Calculated properties

* Ta(HCl)(NH)Cl3/ε-TaN(10-11) (N-terminated surface): rev-vdW-DF2 (remark: some starts fell apart, so it may be short-lived) d_Ta–N of the adsorbed species 2.04 Å, d_N–H of the adsorbed species 1.04 Å